zirconium chloronitride (space group P3m1) by r2SCAN+D4 -> calculated density 4.11 g/cm3, energy relative to competing phases 270 meV atom⁻¹
BCo<sub>3</sub>O<sub>5</sub> (space group P2/m) by PBE+U -> calculated density 5.22 g/cm3
CeNi<sub>4</sub>Sn (space group F-43m) by r2SCAN -> calculated density 9.35 g/cm3, energy relative to competing phases 50 meV atom⁻¹, atomisation energy per atom 4.63 eV per atom, N(E<sub>F</sub>) 0.65 per eV per atom
Bi<sub>2</sub>Mg<sub>2</sub>Sr (space group P-3m1) by PBE -> ΔE<sub>f</sub> -0.60 eV per atom
B<sub>3</sub>Co<sub>2</sub>Ni<sub>4</sub> (space group I4/mcm), without spin polarization by r2SCAN -> calculated density 8.39 g/cm3, atomisation energy per atom 5.38 eV per atom, N(E<sub>F</sub>) 1.01 per eV per atom
Cl<sub>5</sub>K<sub>2</sub>NW (space group I4mm) by r2SCAN+U+rVV10 -> ΔE<sub>f</sub> -1.34 eV per atom
Rb2CuSbBr6 (space group Fm-3m) by HSEsol -> ΔE<sub>f</sub> -1.12 eV per atom
La2OS (space group R-3m) by PBE -> compression modulus 96 GPa
Br<sub>3</sub>Li<sub>5</sub>O (space group Imm2) by PBE -> calculated density 2.91 g/cm3, energy relative to competing phases 32 meV atom⁻¹, atomisation energy per atom 3.33 eV per atom
MgIr3Sn6 (space group I4/mmm) by r2SCAN -> theoretical E<sub>gap</sub> 0.00 eV
BiCsInSb (space group Pc) by r2SCAN+rVV10 -> modulus of rigidity 7.8 GPa, elastic modulus (E) 20.7 GPa
Sm$_3$Y$_2$CuBi$_3$ (space group P6$_3$/mcm) by r2SCAN -> ΔE<sub>f</sub> -0.79 eV per atom